Computed values

crystal; space group; system; method; result
AlCu4WTi2; P2_1/m, No. 11; (1 0 0)-oriented surface, 11.6 Å film; PBEsol; surface energy per unit area 2.33 J m⁻²
CaLa3Te4; Cmmm; neutral Te vacancy (next to 1 Ca and 5 La), 32-atom cell, from the pure elements; MACE-MPA-0 (machine-learned potential); formation energy 3.99 eV
WMn2Si; Fm-3m; -; PET-OMat-S (machine-learned potential); volume per atom 12.2 A^3/atom
CuPS; Pnma, No. 62; Cu(i) (q = 0), 24-atom cell; PBEsol; electronic density of states near the Fermi level (within about 0.4 eV) 0.113 states/eV per atom